intermetallic TiRuNiAl in P4mm, #99 by GGA-PBEsol → lattice constant a 3.037 Å, lattice constant c 5.693 Å
Na2Sb4O11 in R-3c, neutral O vacancy (site 3 of 3), 34-atom cell, from the pure elements by GGA-PBEsol → defect formation energy 3.19 eV
chalcopyrite As2CdGe in I-42d, #122, Sn substitutional on As (Sn_As), 1-in-16 replacement by r²SCAN → lattice constant a 5.991 Å, lattice constant c 11.47 Å, mean distance from the doped site to its 4 nearest neighbours 2.705 Å, change in volume per atom 1.691 %
scandium indium aluminum nitride (Sc2InAl3N6) in Amm2, #38, neutral vacancy on the N sublattice (V_N) (site 2 of 6), 24 atoms per supercell, pure elements as reference by revTPSS (remark: doubtful: it includes the strain energy of another functional's geometry) → defect formation energy 2.40 eV
Ca2FN in R-3m, #166 by GGA-PBE → lattice constant a 3.539 Å, lattice constant c 17.44 Å
lithium hydride (LiH) in Fm-3m, #225, (110) surface, 9.8 Å thick by rSCAN (remark: doubtful: it includes the strain energy of another functional's geometry) → surface energy 0.79 J/m2
GaSbP6 in R3m, (11-20) surface, 14.5 Å film by r²SCAN → density of states within about 0.2 eV of the Fermi level 0.168 states/eV per atom
platinum nickel silicide (PtNiSi2) in Pmn2_1, #31, In substitutional on Si (In_Si) (site 2 of 2), 6.25% In substitution by GGA-PBE → density of states within about 0.4 eV of the Fermi level 0.300 states/eV per atom